When KNaMn₂F₆ [Cm] is calculated with r2SCAN+U shifted to the HSE06 gap, the absorption threshold for vertical transitions at α = 1 μm⁻¹ is 6.01 eV, the calculated blueshift of the absorption onset from the bandgap is 0.98 eV, the absorption threshold for vertical transitions at α = 10 μm⁻¹ is 6.92 eV, the linear absorption coefficient (direct transitions, 589 nm) is 0.00 per μm and the η_max of an ideal 0.5 μm thick solar cell (direct transitions only) is 0.0 %.
When Zr₅Ti₇O₂₄ [Pc] is calculated with r2SCAN shifted to the HSE06 gap, the absorption threshold for vertical transitions at α = 1 μm⁻¹ is 4.92 eV, the calculated blueshift of the absorption onset from the bandgap is 0.08 eV, the absorption threshold for vertical transitions at α = 10 μm⁻¹ is 5.05 eV, the linear absorption coefficient (direct transitions, 589 nm) is 0.00 per μm and the η_max of an ideal 0.5 μm thick solar cell (direct transitions only) is 0.0 %.
When MgGaIO₆ [P3̄1c] is calculated with r2SCAN shifted to the HSE06 gap, the absorption threshold for vertical transitions at α = 1 μm⁻¹ is 4.60 eV, the calculated blueshift of the absorption onset from the bandgap is 0.26 eV, the absorption threshold for vertical transitions at α = 10 μm⁻¹ is 5.42 eV, the linear absorption coefficient (direct transitions, 589 nm) is 0.00 per μm and the η_max of an ideal 0.5 μm thick solar cell (direct transitions only) is 0.0 %.
We ran r2SCAN shifted to the HSE06 gap + spin-orbit coupling on Cs₃ICl₂ [P3̄m1] and found that its absorption threshold for vertical transitions at α = 1 μm⁻¹ is 4.96 eV, its calculated blueshift of the absorption onset from the bandgap is 0.27 eV, its absorption threshold for vertical transitions at α = 10 μm⁻¹ is 5.82 eV, its linear absorption coefficient (direct transitions, 589 nm) is 0.00 per μm and its η_max of an ideal 0.5 μm thick solar cell (direct transitions only) is 0.0 %.
When Zn₂NiTa₂O₈ [C2/c] is calculated with r2SCAN+U shifted to the HSE06 gap, the absorption threshold for vertical transitions at α = 1 μm⁻¹ is 5.34 eV, the calculated blueshift of the absorption onset from the bandgap is 0.59 eV, the absorption threshold for vertical transitions at α = 10 μm⁻¹ is 5.58 eV, the linear absorption coefficient (direct transitions, 589 nm) is 0.00 per μm and the η_max of an ideal 0.5 μm thick solar cell (direct transitions only) is 0.0 %.
We ran r2SCAN+rVV10 shifted to the HSE06 gap on K₂Tl₃InCl₆ [C2/m] and found that its absorption threshold for vertical transitions at α = 1 μm⁻¹ is 3.07 eV, its calculated blueshift of the absorption onset from the bandgap is 0.01 eV, its absorption threshold for vertical transitions at α = 10 μm⁻¹ is 3.91 eV, its linear absorption coefficient (direct transitions, 589 nm) is 0.00 per μm and its η_max of an ideal 0.5 μm thick solar cell (direct transitions only) is 3.8 %.
When C₂₁H₂₈Cl₆O₃ [P1] is calculated with r2SCAN+rVV10 shifted to the HSE06 gap, the absorption threshold for vertical transitions at α = 1 μm⁻¹ is 4.33 eV, the calculated blueshift of the absorption onset from the bandgap is 0.38 eV, the absorption threshold for vertical transitions at α = 10 μm⁻¹ is 4.97 eV, the linear absorption coefficient (direct transitions, 589 nm) is 0.00 per μm and the η_max of an ideal 0.5 μm thick solar cell (direct transitions only) is 0.0 %.
We ran r2SCAN+rVV10 shifted to the HSE06 gap on C₂₄H₂₀AlCl₄P [I4̄] and found that its absorption threshold for vertical transitions at α = 1 μm⁻¹ is 4.99 eV, its calculated blueshift of the absorption onset from the bandgap is 0.11 eV, its absorption threshold for vertical transitions at α = 10 μm⁻¹ is 4.99 eV, its linear absorption coefficient (direct transitions, 589 nm) is 0.00 per μm and its η_max of an ideal 0.5 μm thick solar cell (direct transitions only) is 0.0 %.
We ran r2SCAN+rVV10 shifted to the HSE06 gap on Rb₂NaTlCl₆ [P2₁/c] and found that its absorption threshold for vertical transitions at α = 1 μm⁻¹ is 3.68 eV, its calculated blueshift of the absorption onset from the bandgap is 0.20 eV, its absorption threshold for vertical transitions at α = 10 μm⁻¹ is 3.98 eV, its linear absorption coefficient (direct transitions, 589 nm) is 0.00 per μm and its η_max of an ideal 0.5 μm thick solar cell (direct transitions only) is 0.6 %.
We ran r2SCAN+rVV10 shifted to the HSE06 gap on C₁₅H₁₉NO₃ [P2₁] and found that its absorption threshold for vertical transitions at α = 1 μm⁻¹ is 5.37 eV, its calculated blueshift of the absorption onset from the bandgap is 0.01 eV, its absorption threshold for vertical transitions at α = 10 μm⁻¹ is 5.95 eV, its linear absorption coefficient (direct transitions, 589 nm) is 0.00 per μm and its η_max of an ideal 0.5 μm thick solar cell (direct transitions only) is 0.0 %.
When SrSe [P63/mmc] is calculated with r2SCAN+rVV10 shifted to the HSE06 gap, the absorption threshold for vertical transitions at α = 1 μm⁻¹ is 3.78 eV, the calculated blueshift of the absorption onset from the bandgap is 0.49 eV, the absorption threshold for vertical transitions at α = 10 μm⁻¹ is 3.95 eV, the linear absorption coefficient (direct transitions, 589 nm) is 0.00 per μm and the η_max of an ideal 0.5 μm thick solar cell (direct transitions only) is 0.3 %.
We ran r2SCAN+U shifted to the HSE06 gap on RbCe(SO₄)₂·H₂O [P2₁/c] and found that its absorption threshold for vertical transitions at α = 1 μm⁻¹ is 7.06 eV, its calculated blueshift of the absorption onset from the bandgap is 2.26 eV, its absorption threshold for vertical transitions at α = 10 μm⁻¹ is 8.06 eV, its linear absorption coefficient (direct transitions, 589 nm) is 0.00 per μm and its η_max of an ideal 0.5 μm thick solar cell (direct transitions only) is 0.0 %.
We ran r2SCAN+rVV10 shifted to the HSE06 gap on C₁₆H₁₆BLiO₂₀ [I4̄] and found that its absorption threshold for vertical transitions at α = 1 μm⁻¹ is 5.51 eV, its calculated blueshift of the absorption onset from the bandgap is 0.05 eV, its absorption threshold for vertical transitions at α = 10 μm⁻¹ is 6.41 eV, its linear absorption coefficient (direct transitions, 589 nm) is 0.00 per μm and its η_max of an ideal 0.5 μm thick solar cell (direct transitions only) is 0.0 %.
We ran r2SCAN+rVV10 shifted to the HSE06 gap on CdGaCl₄ [P1̄] and found that its absorption threshold for vertical transitions at α = 1 μm⁻¹ is 3.97 eV, its calculated blueshift of the absorption onset from the bandgap is 0.28 eV, its absorption threshold for vertical transitions at α = 10 μm⁻¹ is 4.14 eV, its linear absorption coefficient (direct transitions, 589 nm) is 0.00 per μm and its η_max of an ideal 0.5 μm thick solar cell (direct transitions only) is 0.0 %.
When C₆H₁₈N₂O₆P₂ [P2₁/c] is calculated with r2SCAN+rVV10 shifted to the HSE06 gap, the absorption threshold for vertical transitions at α = 1 μm⁻¹ is 7.79 eV, the calculated blueshift of the absorption onset from the bandgap is 0.34 eV, the absorption threshold for vertical transitions at α = 10 μm⁻¹ is 8.21 eV, the linear absorption coefficient (direct transitions, 589 nm) is 0.00 per μm and the η_max of an ideal 0.5 μm thick solar cell (direct transitions only) is 0.0 %.
We ran r2SCAN+rVV10 shifted to the HSE06 gap on BaCaMgBr₆ [P3̄1c] and found that its absorption threshold for vertical transitions at α = 1 μm⁻¹ is 5.84 eV, its calculated blueshift of the absorption onset from the bandgap is 0.12 eV, its absorption threshold for vertical transitions at α = 10 μm⁻¹ is 6.27 eV, its linear absorption coefficient (direct transitions, 589 nm) is 0.00 per μm and its η_max of an ideal 0.5 μm thick solar cell (direct transitions only) is 0.0 %.
When NaCoH2BP2O9 [P21/c] is calculated with r2SCAN+U shifted to the HSE06 gap, the absorption threshold for vertical transitions at α = 1 μm⁻¹ is 6.08 eV, the calculated blueshift of the absorption onset from the bandgap is 1.14 eV, the absorption threshold for vertical transitions at α = 10 μm⁻¹ is 7.95 eV, the linear absorption coefficient (direct transitions, 589 nm) is 0.00 per μm and the η_max of an ideal 0.5 μm thick solar cell (direct transitions only) is 0.0 %.
We ran r2SCAN shifted to the HSE06 gap on BaMnSi₂S₆ [C2/c] and found that its absorption threshold for vertical transitions at α = 1 μm⁻¹ is 3.42 eV, its calculated blueshift of the absorption onset from the bandgap is 0.28 eV, its absorption threshold for vertical transitions at α = 10 μm⁻¹ is 4.07 eV, its linear absorption coefficient (direct transitions, 589 nm) is 0.00 per μm and its η_max of an ideal 0.5 μm thick solar cell (direct transitions only) is 1.6 %.
When AgAlBr2Cl2 [P1] is calculated with r2SCAN+rVV10 shifted to the HSE06 gap, the absorption threshold for vertical transitions at α = 1 μm⁻¹ is 4.97 eV, the calculated blueshift of the absorption onset from the bandgap is 0.26 eV, the absorption threshold for vertical transitions at α = 10 μm⁻¹ is 5.99 eV, the linear absorption coefficient (direct transitions, 589 nm) is 0.00 per μm and the η_max of an ideal 0.5 μm thick solar cell (direct transitions only) is 0.0 %.
When FrRb₂At₃ [P3̄m1] is calculated with r2SCAN shifted to the HSE06 gap + spin-orbit coupling, the absorption threshold for vertical transitions at α = 1 μm⁻¹ is 3.05 eV, the calculated blueshift of the absorption onset from the bandgap is 0.02 eV, the absorption threshold for vertical transitions at α = 10 μm⁻¹ is 4.34 eV, the linear absorption coefficient (direct transitions, 589 nm) is 0.00 per μm and the η_max of an ideal 0.5 μm thick solar cell (direct transitions only) is 3.9 %.
We ran r2SCAN shifted to the HSE06 gap on SrCaZnF₆ [P3̄1c] and found that its absorption threshold for vertical transitions at α = 1 μm⁻¹ is 8.79 eV, its calculated blueshift of the absorption onset from the bandgap is 0.99 eV, its absorption threshold for vertical transitions at α = 10 μm⁻¹ is 9.29 eV, its linear absorption coefficient (direct transitions, 589 nm) is 0.00 per μm and its η_max of an ideal 0.5 μm thick solar cell (direct transitions only) is 0.0 %.
We ran r2SCAN+U+rVV10 shifted to the HSE06 gap on KMgMnCl₅ [C2/c] and found that its absorption threshold for vertical transitions at α = 1 μm⁻¹ is 5.91 eV, its calculated blueshift of the absorption onset from the bandgap is 0.18 eV, its absorption threshold for vertical transitions at α = 10 μm⁻¹ is 6.59 eV, its linear absorption coefficient (direct transitions, 589 nm) is 0.00 per μm and its η_max of an ideal 0.5 μm thick solar cell (direct transitions only) is 0.0 %.
We ran r2SCAN+rVV10 shifted to the HSE06 gap on zinc fluoroborate [C2/m] and found that its absorption threshold for vertical transitions at α = 1 μm⁻¹ is 9.57 eV, its calculated blueshift of the absorption onset from the bandgap is 0.55 eV, its absorption threshold for vertical transitions at α = 10 μm⁻¹ is 10.21 eV, its linear absorption coefficient (direct transitions, 589 nm) is 0.00 per μm and its η_max of an ideal 0.5 μm thick solar cell (direct transitions only) is 0.0 %.
When CsNaS [P4/nmm] is calculated with r2SCAN+rVV10 shifted to the HSE06 gap, the absorption threshold for vertical transitions at α = 1 μm⁻¹ is 3.74 eV, the calculated blueshift of the absorption onset from the bandgap is 0.14 eV, the absorption threshold for vertical transitions at α = 10 μm⁻¹ is 4.57 eV, the linear absorption coefficient (direct transitions, 589 nm) is 0.00 per μm and the η_max of an ideal 0.5 μm thick solar cell (direct transitions only) is 0.3 %.
We ran r2SCAN+rVV10 shifted to the HSE06 gap on (ClO₂)GeF₅ [C222₁] and found that its absorption threshold for vertical transitions at α = 1 μm⁻¹ is 3.99 eV, its calculated blueshift of the absorption onset from the bandgap is 0.05 eV, its absorption threshold for vertical transitions at α = 10 μm⁻¹ is 4.08 eV, its linear absorption coefficient (direct transitions, 589 nm) is 0.00 per μm and its η_max of an ideal 0.5 μm thick solar cell (direct transitions only) is 0.0 %.
When C₁₄H₁₀BrNS [P1̄] is calculated with r2SCAN+rVV10 shifted to the HSE06 gap, the absorption threshold for vertical transitions at α = 1 μm⁻¹ is 4.25 eV, the calculated blueshift of the absorption onset from the bandgap is 0.03 eV, the absorption threshold for vertical transitions at α = 10 μm⁻¹ is 4.32 eV, the linear absorption coefficient (direct transitions, 589 nm) is 0.00 per μm and the η_max of an ideal 0.5 μm thick solar cell (direct transitions only) is 0.0 %.
When C₈H₅F₃N₂ [P3₂] is calculated with r2SCAN+rVV10 shifted to the HSE06 gap, the absorption threshold for vertical transitions at α = 1 μm⁻¹ is 4.17 eV, the calculated blueshift of the absorption onset from the bandgap is 0.00 eV, the absorption threshold for vertical transitions at α = 10 μm⁻¹ is 4.19 eV, the linear absorption coefficient (direct transitions, 589 nm) is 0.00 per μm and the η_max of an ideal 0.5 μm thick solar cell (direct transitions only) is 0.0 %.
When C₁₇H₁₈N₄S [P1̄] is calculated with r2SCAN+rVV10 shifted to the HSE06 gap, the absorption threshold for vertical transitions at α = 1 μm⁻¹ is 3.27 eV, the calculated blueshift of the absorption onset from the bandgap is 0.05 eV, the absorption threshold for vertical transitions at α = 10 μm⁻¹ is 3.34 eV, the linear absorption coefficient (direct transitions, 589 nm) is 0.00 per μm and the η_max of an ideal 0.5 μm thick solar cell (direct transitions only) is 2.4 %.
We ran r2SCAN+rVV10 shifted to the HSE06 gap on C₁₆H₁₄O₄ [P1̄] and found that its absorption threshold for vertical transitions at α = 1 μm⁻¹ is 2.80 eV, its calculated blueshift of the absorption onset from the bandgap is 0.01 eV, its absorption threshold for vertical transitions at α = 10 μm⁻¹ is 2.83 eV, its linear absorption coefficient (direct transitions, 589 nm) is 0.00 per μm and its η_max of an ideal 0.5 μm thick solar cell (direct transitions only) is 6.6 %.
When Rb₂KNpCl₆ [P2₁/c] is calculated with r2SCAN+rVV10 shifted to the HSE06 gap, the absorption threshold for vertical transitions at α = 1 μm⁻¹ is 5.00 eV, the calculated blueshift of the absorption onset from the bandgap is 1.18 eV, the absorption threshold for vertical transitions at α = 10 μm⁻¹ is 5.07 eV, the linear absorption coefficient (direct transitions, 589 nm) is 0.00 per μm and the η_max of an ideal 0.5 μm thick solar cell (direct transitions only) is 0.0 %.
We ran r2SCAN shifted to the HSE06 gap + spin-orbit coupling on Tl₂ThU₃O₁₂ [R3̄m] and found that its absorption threshold for vertical transitions at α = 1 μm⁻¹ is 3.47 eV, its calculated blueshift of the absorption onset from the bandgap is 0.17 eV, its absorption threshold for vertical transitions at α = 10 μm⁻¹ is 4.34 eV, its linear absorption coefficient (direct transitions, 589 nm) is 0.00 per μm and its η_max of an ideal 0.5 μm thick solar cell (direct transitions only) is 1.3 %.
When NaCa₂PuO₆ [P2₁/c] is calculated with r2SCAN shifted to the HSE06 gap, the absorption threshold for vertical transitions at α = 1 μm⁻¹ is 3.51 eV, the calculated blueshift of the absorption onset from the bandgap is 0.20 eV, the absorption threshold for vertical transitions at α = 10 μm⁻¹ is 3.69 eV, the linear absorption coefficient (direct transitions, 589 nm) is 0.00 per μm and the η_max of an ideal 0.5 μm thick solar cell (direct transitions only) is 1.2 %.